Crystal & Space group & System & Theory & Remark & Result \\
\hline
BeCN$_2$ & I$\bar{4}$2d & S$_{\mathrm{N}}$, at the chemical potentials of the host's decomposition phases & r2SCAN with HSE06 band edges & - & formation energy for E$_F$ in the middle of the band gap 3.36 eV \\
(101) Ca$_2$Ru$_2$O$_7$ surface & Ima2 & half a layer of O termination above O and 2 O, from the bulk band edges & hybrid DFT (HSE06) & - & CBM depth below vacuum 4.49 eV \\
geikielite (MgTiO3) & R-3 & Ti vacancy & r2SCAN with HSE06 band edges & - & trap level E$_t$ − E$_v$ (3+/4+) 0.70 eV; trap depth E$_c$ − E$_t$ (3+/4+) 4.61 eV; trap level E$_t$ − E$_v$ (0/1+) 1.83 eV; trap depth E$_c$ − E$_t$ (0/1+) 3.48 eV; trap level E$_t$ − E$_v$ (3-/0) 2.41 eV; trap depth E$_c$ − E$_t$ (3-/0) 2.90 eV \\
alpha-gallium mononitride & - & Al$_{\mathrm{Ga}}$-Fe$_{\mathrm{Ga}}$ pair & DFT (r2SCAN) & - & pair binding energy ((Al$_{\mathrm{Ga}}$–Fe$_{\mathrm{Ga}}$)$^{×}$ from Al$_{\mathrm{Ga}}^{×}$ + Fe$_{\mathrm{Ga}}^{×}$, positive means attraction) 0.01 eV; pair binding energy ((Al$_{\mathrm{Ga}}$–Fe$_{\mathrm{Ga}}$)′ from Al$_{\mathrm{Ga}}^{×}$ + Fe$_{\mathrm{Ga}}$′, positive means attraction) 0.03 eV \\
InGa$_2$Te$_3$ & C2/m & Sb$_{\mathrm{Te}}$, Wyckoff 4i, x = 0.16, y = 0, z = 0.69, growth conditions giving the defect its lowest formation energy & r2SCAN+rVV10 with HSE06 band edges & - & E$_{form}$ at the VBM (q = 0) 0.92 eV; E$_{form}$ at the VBM (q = -1) 1.07 eV \\
Ag$_{0.35}$Cu$_{0.65}$InTe$_2$ & I$\bar{4}$2d & disordered solid solution & hybrid DFT (HSE06) & - & bandgap calculated with spin–orbit coupling (SOC) 0.82 eV; calculated bowing constant of the band gap 0.06 eV \\
BaAgScS$_3$ & Pnma & Ba$_{\mathrm{Ag}}$ & r2SCAN with HSE06 band edges & - & trap level E$_t$ − E$_v$ (0/1+) 1.84 eV; trap depth E$_c$ − E$_t$ (0/1+) 0.04 eV \\
alpha-aluminum(III) oxide & - & Hf$_{\mathrm{Al}}$-La$_{\mathrm{Al}}$ pair & hybrid DFT (HSE06) & some electrons of Hf_Al–La_Al(-2) may be the host's own; the host may rearrange around Hf_Al–La_Al(-2); some electrons of Hf_Al(-2) may be the host's own & pair binding energy (Fermi energy at the conduction band edge, positive means attraction) 0.78 eV \\
HfZrO$_4$ (hafnium zirconate) & Pc & O$_{\mathrm{i}}$-O$_{\mathrm{i}}$ pair, alloy in an ordered configuration & hybrid DFT (HSE06) & the host may rearrange around O_i(+2) & pair binding energy ((O$_{\mathrm{i}}$–O$_{\mathrm{i}}$)$^{••}$ from O$_{\mathrm{i}}^{×}$ + O$_{\mathrm{i}}^{••}$, positive means attraction) 0.44 eV \\
V$_{0.375}$Zr$_{0.625}$O$_2$ & P2$_1$/c & disordered solid solution & DFT (r2SCAN) & The cell didn't keep the structure that is given, since its atoms lie 0.33 Å (rms) from their sites, so its values are those of a distorted form & ⟨Zr–O⟩ bond length 2.16 Å; ⟨V–O⟩ bond length 1.99 Å \\
Na$_{14}$Cd$_2$O$_9$ & P$\bar{3}$ & Cd$_{\mathrm{i}}$ & r2SCAN with HSE06 band edges & further charges may be stable & number of unpaired electrons in the +2 charge state 0.00; number of unpaired electrons in the +1 charge state 1; number of unpaired electrons in the 0 charge state 0.00 \\
ZrNi$_2$Si$_2$ & I4/mmm & - & DFT (r2SCAN) & - & formation energy per atom -0.84 eV atom⁻¹ \\
beta-trisilicon tetranitride & - & Si$_{\mathrm{N}}$-Ti$_{\mathrm{Si}}$ pair & hybrid DFT (HSE06) & - & trap level E$_t$ − E$_v$ (2+/3+) 1.51 eV; trap depth E$_c$ − E$_t$ (2+/3+) 4.26 eV; trap level E$_t$ − E$_v$ (1+/2+) 1.73 eV; trap depth E$_c$ − E$_t$ (1+/2+) 4.04 eV; trap level E$_t$ − E$_v$ (0/1+) 2.61 eV; trap depth E$_c$ − E$_t$ (0/1+) 3.17 eV \\
Al$_2$GeS & I$\bar{4}$2d & neutral V$_{\mathrm{Al}}$, aluminum chemical potential at its upper limit & DFT (r2SCAN) & - & unrelaxed formation energy E$_f$ 3.08 eV \\
(0001) Ba$_4$Mn$_3$ScO$_{12}$ surface & R$\bar{3}$m & 3 O termination above Ba and Mn and, on the other side, Mn termination above Ba & DFT (r2SCAN) & - & average surface energy of the two slab faces 1.43 J/m2; half the trace of the mean surface stress tensor (tensile positive) -0.9 N/m \\
Zr2SeS3 & C2/m & interstitial Zr & r2SCAN+rVV10 with HSE06 band edges & further charges may be stable & number of unpaired electrons in the +4 charge state 0.00; number of unpaired electrons in the +3 charge state 1; number of unpaired electrons in the +2 charge state 0.00 \\
CaWO4 & I41/a & Ca and W on each other's sites, charge: 0 & DFT (r2SCAN) & ends as another defect, in which an exchanged atom lies far from the site that it was given & close anti-site pair energy 5.26 eV \\
Y5Zn4Al & P4/mmm & (100) surface, ending in Zn4Al over 5 Y & DFT (r2SCAN) & - & work function 4.17 eV \\
BaTa$_4$O$_6$ & P4/mmm & neutral V$_{\mathrm{Ba}}$, barium chemical potential at its upper limit & DFT (r2SCAN) & - & unrelaxed formation energy E$_f$ 4.17 eV; net moment change 0.0 μ_B \\
antiperovskite Na$_3$OCl & - & V$_{\mathrm{O}}$, Δμ at the growth limit of lowest defect ΔH$_f$ & r2SCAN with HSE06 band edges & further charges may be stable & formation energy for E$_F$ in the middle of the band gap 0.30 eV \\
(110) LiCu$_2$Si surface & Fm$\bar{3}$m & LiCu$_2$Si termination above LiCu$_2$Si & DFT (r2SCAN) & - & work function 4.14 eV \\
CuRe2O8 & P-1 & - & r2SCAN+rVV10 & - & calculated electronic band gap of a single layer 1.17 eV; calculated minimum spin-conserving direct band gap of the monolayer 1.19 eV; calculated monolayer bandgap with SOC 1.16 eV \\
chalcopyrite copper indium ditelluride & - & Tm$_{\mathrm{In}}$, Δμ at the growth limit of lowest defect ΔH$_f$ & r2SCAN+rVV10 with HSE06 band edges & - & formation energy for E$_F$ in the middle of the band gap 1.18 eV \\
β-potassium tetrafluoroargentate(II) & - & (11$\bar{1}$) surface plane, KF termination above F, F, KF and 2 Ag & DFT (r2SCAN) & - & change in distance of the outermost K atoms from the slab midplane on relaxation -0.11 Å; change in distance of the outermost F atoms from the slab midplane on relaxation -0.06 Å \\
trigonal lanthanum(III) fluoride & - & F vacancy diffusion, ion charge: -1, path: the easiest & r2SCAN on a learned potential's paths & - & migration energy ΔE$_m$ 0.11 eV \\
Ag2P3 & C2/m & Ge on P's site, site 4i at 0.32 0 0.03, in the growth that favours it most & r2SCAN with HSE06 band edges & - & formation energy for E$_F$ in the middle of the band gap 0.66 eV \\
L10 CoNi & P4/mmm & (101) surface, ending in CoNi over CoNi & DFT (r2SCAN) & - & work function 5.00 eV \\
(110) Ba$_3$Se$_4$I$_2$ surface & C2/c & Ba termination above Se and I, from the bulk band edges & hybrid DFT (HSE06) & - & ionization potential (IP) 4.49 eV \\
2H-tungsten(IV) selenide & - & Sn$_{\mathrm{W}}$ & hybrid DFT (HSE06) & - & trap level E$_t$ − E$_v$ (0/1+) 0.07 eV; trap depth E$_c$ − E$_t$ (0/1+) 1.45 eV; trap level E$_t$ − E$_v$ (1-/0) 0.60 eV; trap depth E$_c$ − E$_t$ (1-/0) 0.93 eV; trap level E$_t$ − E$_v$ (2-/1-) 1.16 eV; trap depth E$_c$ − E$_t$ (2-/1-) 0.36 eV \\
skutterudite PrRu4Sb12(100) slab & - & outermost layer 4 Sb, subsurface 4 Ru & DFT (r2SCAN) & - & work function 4.63 eV \\
2H-tungsten(IV) sulfide & P6$_3$/mmc & S$_{\mathrm{W}}$ & DD-RSH-CAM & - & trap level E$_t$ − E$_v$ (1-/0) 0.99 eV; trap depth E$_c$ − E$_t$ (1-/0) 0.72 eV \\
CdIn$_4$As$_4$S & R3m & F$_{\mathrm{S}}$ & r2SCAN+rVV10 with HSE06 band edges & - & trap level E$_t$ − E$_v$ (0/1+) 0.47 eV; trap depth E$_c$ − E$_t$ (0/1+) 0.00 eV \\